Calculated properties

Formula & Space group & Case & Functional & Remark & Result \\
\hline
monoclinic Sc$_3$HfAl$_8$ & Cm, #8 & neutral vacancy on the aluminum sublattice (site 4 of 4), 36-atom cell & MS-PBEl & - & density of states within about 0.4 eV of the Fermi level 0.561 states/eV per atom \\
HfTiSi & - & slab cut parallel to the (101) plane, about 10 Å thick (on the ordered crystal's own axes), with Ta for the outermost Ti & HSE06 & - & computed band gap 0.0 eV \\
TiPt2Al4 & R-3m & (0001) surface, 13.8 Å film & r2SCAN & - & net magnetic moment 0.1 μB/atom \\
gamma-Mg$_2$SiO$_4$ & - & substitutional iridium impurity at the magnesium site, 1 in 8 & r2SCAN & - & net spin moment of the cell 1 μB; largest spin moment on one atom 0.677 μB \\
monoclinic In$_2$Ga$_2$SnO$_8$ & C2/m, #12 & neutral indium antisite on the gallium site, 39-atom cell & HSE06 & doubtful: it relaxed to a cell whose proportions differ from the given one's by over 8% & computed widest gap near the Fermi level 3.155 eV; computed gap between filled and empty levels 3.155 eV \\
trigonal TiPdTe$_4$ & P-3m1, #164 & substitutional nickel impurity at the palladium site, 1 in 4 & PBEsol & doubtful: it includes the strain energy of another functional's geometry & substitution energy 0.2 eV \\
Hf5N4 & I4/m & (101) surface, 11.5 Å film & LDA & - & density of states within about 0.2 eV of the Fermi level 0.474 states/eV per atom \\
CuAsSe2 & Pnma & sheet, 1 layer & LDA & doubtful: it includes the strain energy of another functional's geometry & formation energy 0.1 eV/atom \\
B2 PtAl & Pm-3m & - & PET-OMat-S (machine-learned potential) & - & volume 15 Å³/atom \\
tetragonal Ba$_2$TeH$_2$(100) slab & I4/mmm, #139 & 13.0 Å film & PBEsol & - & electron affinity 1.8 eV \\
tetragonal MgY$_3$Ag$_4$ & P4/mmm, #123 & substitutional scandium impurity at the yttrium site (site 3 of 3), 1 in 12 & PBEsol & - & density of states within about 0.4 eV of the Fermi level 0.741 states/eV per atom \\
cubic TaNi$_3$ & Pm-3n, #223 & substitutional niobium impurity at the tantalum site, 1 in 8 & LDA & doubtful: it includes the strain energy of another functional's geometry & substitution energy 0.2 eV \\
trigonal HfCo$_2$P$_2$(10-11) slab & P-3m1, #164 & 13.9 Å film & r2SCAN+rVV10 & - & work function 4.4 eV \\
rhombohedral VSb$_3$Se$_8$ & R-3m, #166 & two-dimensional crystal, 2 layers & LDA & - & computed band gap 0.0 eV \\
Mg4Au5Al & P4/mmm & neutral Al vacancy, 40-atom cell & r2SCAN & - & mean outward shift of the defect site's first shell of neighbours -0.097 Å; largest shift of a host atom 0.132 Å \\
Ba2Ca4Bi3F2 & I4/mmm & neutral Bi vacancy (9-fold site), 33-atom cell, from the pure elements & PBEsol & - & formation energy 3.7 eV \\
orthorhombic YAlGeO$_5$ & Pbam, #55 & - & BLYP & doubtful: it includes the strain energy of another functional's geometry & formation energy -2.9 eV/atom \\
ZnInPS & R3m & Ag substituting for Zn, 1 in 7 & r2SCAN & - & lattice constant a 4.024 Å; lattice constant c 19.72 Å; mean distance from the doped site to its 4 nearest neighbours 2.563 Å; change in volume per atom 0.500 % \\
tetragonal Ga$_2$PBi(110) slab & I-42d, #122 & 8.3 Å film & PBEsol & - & surface energy 0.6 J/m2 \\
cubic ScNi$_4$Au & F-43m, #216 & neutral vacancy on the nickel sublattice, 24-atom cell, from the pure elements & r2SCAN & - & formation energy 1.1 eV \\
tetragonal Nb$_2$AlSb$_3$ & P-4m2, #115 & substitutional bismuth impurity at the antimony site (8-fold site), 1 in 24 & r2SCAN+SOC & - & density of states within about 0.4 eV of the Fermi level 0.254 states/eV per atom \\
orthorhombic TiIn$_2$(100) slab & Cmmm, #65 & 8.5 Å film & HSE06 & - & density of states within about 0.2 eV of the Fermi level 0.443 states/eV per atom \\
monoclinic In$_3$AlP$_2$As$_2$ & C2, #5 & neutral phosphorus antisite on the indium site (site 2 of 2), 32-atom cell & r2SCAN & - & mean outward shift of the defect site's first shell of neighbours -0.107 Å; largest shift of a host atom 0.151 Å \\
In2Ga3Al2Sb7 & Imm2 & neutral Al-on-Sb antisite (site 5 of 7), 28-atom cell & r2SCAN+D3(BJ)-ATM & doubtful & net spin moment of the cell 0.296 μB; largest spin moment on one atom 0.047 μB \\